Crystal & Case & Functional & Remark & Result \\
\hline
180° DW on (010) in o-ZrO2 (Pca21) & with the tetragonal pattern reversed and the polar layers in register, which is locally Pbca, strained across the polar axis by 0% along a and -1.5% along b & DFT (PBEsol) & not checked against measurements & polarization change across the domain wall, with oxygen crossing the cation plane 130.5 μC/cm² \\
180° DW on (010) in o-HfO2 (Pca21) & Pbca-type wall configuration (polar layers in register, tetragonal pattern reversed) at a biaxial strain of -1% across the polar axis & DFT (PBEsol) & not checked against measurements & polarization change across the domain wall, with oxygen crossing the cation plane 134.5 μC/cm² \\
180° DW on (110) in o-Hf0.5Zr0.5O2 (Pca21) & a twin that exchanges a and b, by the operation (b,-a,-c), cations ordered in planes that alternate along c & DFT (PBEsol) & not checked against measurements & change in polarization across the wall, with oxygen staying in its cation tetrahedron 108.8 μC/cm² \\